compound & symmetry & theory & excess of the DOS just below E$_{F}$ over the DOS just above E$_{F}$ [%] & DOS on the side of E$_{F}$ with fewer states [per eV per atom] \\
\hline
orthorhombic PaOs$_{2}$IrB$_{2}$ & Cmmm & PBEsol & 7 & 0.46 \\
tetragonal LaRu$_{2}$Si$_{2}$ & I4/mmm & r2SCAN & 3 & 0.40 \\
tetragonal AcRu$_{2}$Ga$_{2}$ & I4/mmm & PBEsol & 49 & 0.46 \\